Calculations on VAs (I4_1md) with PBEsol+DMFT yield a largest lasting moment of a d shell in the paramagnet of 0.164 μB, a largest instantaneous moment of a d shell of 1.899 μB and a mass enhancement of the quasiparticles of 1.268.
With GGA-PBEsol, we obtain for Ba2NiN2 (I4/mmm) a largest spin moment on one atom of 0.935 μB.
With GGA-PBEsol, we obtain for La8As2Sb2SeS3 (C2/m) an energy of formation of -1.78 eV/atom.
Calculations on TiSn3S6Se2 (R-3m) with r²SCAN yield a lattice constant a of 7.532 Å, a lattice constant c of 17.45 Å, a density of 4.383 g/cm³ and a mean distance to the nearest neighbour of 2.536 Å.
Calculations on Kr (Fm-3m) with PET-OMat-S+D3(BJ) (machine-learned potential) yield a shear modulus (Hill average) of 1.00 GPa, a Young's modulus (Hill average) of 2.77 GPa, an elastic constant C11 of 4.80 GPa, an elastic constant C12 of 3.60 GPa, an elastic constant C44 of 1.41 GPa and a Poisson's ratio (Hill average) of 0.385.
With HSE, we obtain for CdSnZn2Te4 (C2/m) (remark: doubtful: it includes the strain energy of another functional's geometry) an energy of formation of -0.31 eV/atom.
With rev-vdW-DF2, we obtain for TiMoSe4 (P2/m) a mean distance from the Mo site to its 6 nearest neighbours of 2.559 Å.
Calculations on CaZnPH (R-3m) with GGA-PBEsol yield an elastic Debye temperature of 488.8 K.